DFT results

When a configurationally random alloy of Hg0.267Pb0.733Te (Fm-3m, no. 225) is calculated with r2SCAN+rVV10, the ΔHf is -0.35 eV/atom.
We ran DFT (r2SCAN) on a neutral As vacancy in Zn2SnGeAs4 (I-4, no. 82) (in the arsenic-rich limit) and found that its unrelaxed defect formation energy is 2.81 eV.
When a neutral Ir vacancy in Nb-Ir compound NbIr3 (Pm-3m, no. 221) (in the iridium-rich limit) is calculated with DFT (r2SCAN), the energy of formation is 3.13 eV.
We ran hybrid DFT (HSE06) on an O vacancy in tritin tetraoxide (P42/mbc, no. 135) (8g (0.33, 0.83, 0.25)) (remark: further charges may be stable) and found that its (2+/+) defect level above the top of the valence band is 0.61 eV, its (2+/+) defect level below the bottom of the conduction band is 1.74 eV, its (+/0) defect level above the top of the valence band is 0.67 eV, its (+/0) defect level below the bottom of the conduction band is 1.68 eV, its (0/-) defect level above the top of the valence band is 2.03 eV and its (0/-) defect level below the bottom of the conduction band is 0.32 eV.
When the (010) surface of Co-Ir-Zn compound CoIrZn6 (Pmm2, no. 25) (outermost layer 1.5 Zn (out of 2 Zn), subsurface IrZn) is calculated with DFT (r2SCAN), the work function is 3.92 eV.
We ran r2SCAN with HSE06 band edges on O vacancy in CaAl2O4 (P21/c) (site 4e at 0.49 0.66 0.56, in the growth that favours it most) (remark: further charges may be stable) and found that its formation energy E_f of the defect with charge +2 for a Fermi level at the top of the valence band is -6.69 eV, its formation energy E_f of the defect with charge +1 for a Fermi level at the top of the valence band is -2.43 eV and its formation energy E_f of the defect with charge 0 for a Fermi level at the top of the valence band is 0.95 eV.
When an O interstitial in strontium monoaluminate (P63, no. 173) (optimal growth conditions for forming the defect) is calculated with r2SCAN with HSE06 band edges (remark: further charges may be stable), the formation energy E_f of the defect with charge 0 for a Fermi level at the top of the valence band is 2.31 eV, the formation energy E_f of the defect with charge -1 for a Fermi level at the top of the valence band is 4.82 eV and the formation energy E_f of the defect with charge -2 for a Fermi level at the top of the valence band is 7.81 eV.
We ran DFT (r2SCAN) on the (001) surface of Ca-Mg-Ag compound Ca4Mg3Ag (P4/mmm, no. 123) (outermost layer Ca, subsurface Mg, Ca, Mg, Ca and Ag and, on the other side, outermost layer Mg, subsurface Ca and Ag) and found that its mean surface energy γ is 0.70 J/m2 and its mean direction-averaged surface stress (tensile positive) is 0.8 N/m.
We ran r2SCAN+rVV10 on the (100) surface of ThBi (Pm-3m) (ending in half a plane of Th over Bi) and found that its surface energy per unit area is 1.30 J/m2.
We ran r2SCAN+rVV10 on chalcostibite copper antimony disulphide(010) (Pnma, no. 62) (outermost layer CuSbS2, subsurface CuSbS2) and found that its unoccupied surface-state position below the conduction band edge is 0.11 eV and its scalar surface stress ½ Tr f (positive if tensile) is 0.2 N/m.
Experiment gives MgO (rocksalt, Fm-3m) an electron affinity of 0.85 eV (300 K). We ran DFT (r2SCAN) on magnesium monoxide(100) (outermost layer MgO, subsurface MgO, from the bulk band edges) and found that its conduction band minimum below the vacuum level is -0.25 eV.
When the (010) surface of HfTiO4 (P-1) (ending in O over O and Ti) is calculated with DFT (r2SCAN), the Δz of surface O (positive away from the slab center) is -0.07 angstrom.
When the (130) surface of Sc4C2As (Cmcm) (ending in As over Sc) is calculated with DFT (r2SCAN), the surface energy per unit area is 1.13 J/m2.
We ran r2SCAN+rVV10 on Cu2C3N3H5I2(102) (P-1, no. 2) (outermost layer H, subsurface CN) and found that its calculated band gap at the surface is 1.46 eV.
We ran r2SCAN with HSE06 band edges on As replacing Se in LiGeSe2 (P-1, no. 2) (Wyckoff position 2i (0.29, 0.78, 0.4), at the chemical potential limit that most favours the defect) (remark: further charges may be stable) and found that its defect formation enthalpy with the Fermi energy at midgap is 0.86 eV.
When a Mo vacancy in molybdenum sulfoselenide (P-6m2, no. 187) (Wyckoff position 1d (1/3, 2/3, 0.5)) is calculated with r2SCAN+rVV10 with HSE06 band edges, the ZPL of the conduction-band-to-defect transition (initial charge state +1) is 0.70 eV, the relaxation energy for electron capture in charge state +1 is 0.08 eV, the luminescence band maximum for radiative capture of an electron by the defect with charge +1 is 0.62 eV and the full width at half maximum of the emission band at 300 K for electron capture at charge +1 is 0.15 eV.